Calculated properties

Q: What does HSE06 give for trigonal Zn₂Ca₃Li₂P₄ in P3̄m1, No. 164?
A: The theoretical band gap is 1.54 eV.

Q: What does HSE06 give for hexagonal CdOHCl in P6₃mc, No. 186?
A: The theoretical band gap is 4.06 eV.

Task: estimate the r²SCAN result for tetragonal Pd₆TiCa in P4/mmm, No. 123.
Answer: volume 15.9 Å³ per atom

Task: estimate the r²SCAN result for hexagonal Ca₃CoC₃N₃ in P6₃/m, No. 176.
Answer: volume 15.2 Å³ per atom

Q: What does r²SCAN+rVV10 give for orthorhombic LiTeBr₄ in Cccm, No. 66?
A: The energy of formation is -0.79 eV per atom.

Q: What does TASK give for Sr4Cu2O7 in P21/c?
A: The theoretical excess of the least direct gap over the band gap in TASK is 0.09 eV.

Q: What does HSE06 give for TlLuTe2 in R-3m?
A: The theoretical least direct gap is 2.14 eV and the theoretical band gap with spin-orbit coupling is 0.91 eV.

Q: What does r²SCAN+rVV10 give for eta-carbide-type Co₃Mo₃N?
A: The volume is 11.8 Å³ per atom.

Task: estimate the r²SCAN result for orthorhombic CoNbSi in Pnma, No. 62.
Answer: spin polarisation of the current, negative for the minority spin 0.00 %, lowest plasma frequency of any direction 1.28 eV, highest plasma frequency of any direction 1.84 eV, resistivity times mean free path 46.6 10⁻¹⁶ Ω m², resistivity times mean free path, along the best axis 36.0 10⁻¹⁶ Ω m² and resistivity times mean free path, along the worst axis 66.1 10⁻¹⁶ Ω m²

Task: estimate the r²SCAN+rVV10 result for monoclinic PdCu₂Te₆ in P2₁/c, No. 14.
Answer: volume 27.9 Å³ per atom

Task: estimate the r²SCAN result for the (100) surface of Ca2Bi2O5 in P21/m.
Answer: ionization potential 5.24 eV

Q: What does r²SCAN give for MgGeO₃ ilmenite (elements: metals)?
A: The energy of the cheapest swap of two unlike atoms is 1.93 eV.

Q: What does a search for hops corrected in HSE06 (with a learned potential, which alone relaxed some or all structures) give for β-Zr₂N₂S (ion: Cu, by: interstitial, directions: 1)?
A: The migration barrier for interstitial Cu along the easiest path, by HSE06 is 2.183 eV.

Task: estimate the r²SCAN result for 5H-VBaO₃.
Answer: energy of formation -2.97 eV per atom

Task: estimate the the study of doping limits (r²SCAN, against HSE06's band edges) result for jeppeite (Ti₆K₂O₁₃).
Answer: n-type doping limit below the conduction-band bottom -0.26 eV and p-type doping limit above the valence-band top 1.70 eV

Task: estimate the r²SCAN+rVV10 result for a (112)-oriented surface of tetragonal TiZrAs in I4/mmm, No. 139.
Answer: work function 3.87 eV

Task: estimate the r²SCAN result for orthorhombic Ga₄Cu₄Hf₃ in Immm, No. 71.
Answer: net moment 0.00 μB per atom

Q: What does r²SCAN+rVV10 give for hexagonal Zn₂CuCa₂P₃ in P6₃/mmc, No. 194?
A: The energy of formation is -0.91 eV per atom.

Q: What does a hydrogen-like model (on r²SCAN+rVV10's band mass) give for Cl on Te's site in Cd3Zn2TeSe4 in Imm2 (remark: a hydrogen-like estimate)?
A: The defect's donor level by HSE06, below the conduction-band bottom is 0.01 eV and the defect's deepest level by HSE06, from the nearer band edge is 0.01 eV.

Task: estimate the r²SCAN result for tetragonal SnAlCuSe₄ in I4̄, No. 82.
Answer: theoretical band gap 0.95 eV
In the lab, SnAlCuSe4 (tetragonal) shows a band gap of 1.9 eV.

Task: estimate the r²SCAN+rVV10 result for pseudobrookite-type Ti₂MgO₅.
Answer: shear modulus 79 GPa and Young's modulus 208 GPa
Measurements on Ti2MgO5 (Cmcm) find a Young's modulus of 250 GPa (298 K).

Task: estimate the revTPSS result for orthorhombic CoHoSi in Pnma, No. 62.
Answer: energy of formation -0.79 eV per atom

Q: What does r²SCAN give for tetragonal DyAsO₄ in I4₁/amd, No. 141?
A: The density is 6.38 g/cm³ and the energy above competing phases is -237 meV/atom.

Q: What does r²SCAN give for a (110)-oriented surface of tetragonal Ga₄Sr in I4/mmm, No. 139?
A: The surface energy is 0.79 J/m².

Q: What does HSE06, as a correction to r²SCAN+rVV10 give for the (010) surface of wolframite-type ScTaO4 in P2/c?
A: The ionisation energy by HSE06 is 8.16 eV and the electron affinity by HSE06 at the most stable face is 2.33 eV.

Task: estimate the HSE06 result for spinel Fe₂MnO₄.
Answer: theoretical least direct gap 1.64 eV, density 4.97 g/cm³ and energy above competing phases -37 meV/atom
As measured, Fe2MnO4 (Fd-3m) has a density of 5 g/cm³ (spinel, X-ray density).

Task: estimate the r²SCAN result for orthorhombic GaO in Imm2, No. 44.
Answer: density 4.65 g/cm³, energy above competing phases 37 meV/atom and cohesive energy 4.57 eV/atom

Task: estimate the r²SCAN+rVV10 result for Ba2CuGa in R3m.
Answer: net moment 0.00 μB per atom

Task: estimate the r²SCAN+rVV10 result for a (210)-oriented surface of orthorhombic FeZrP in Pnma, No. 62.
Answer: work function 3.90 eV

Task: estimate the r²SCAN result for Li2ZnSnTe4 in I-42m (face: (0 0 1)) (remark: with most of the surface rearranged).
Answer: share of the equilibrium shape on {001} 11 %

Q: What does HSE06, of the electrons alone, at long wavelengths give for cubic perovskite AlLaO₃?
A: The birefringence is 0.000 and the refractive index is 2.054.
When AlLaO3 (R-3c) is measured, the refractive index is 2 (single crystal, at 611 nm).

Q: What does PBEsol give for triclinic PtNi₇Si₈ in P1̄, No. 2?
A: The net moment is 0.00 μB per atom.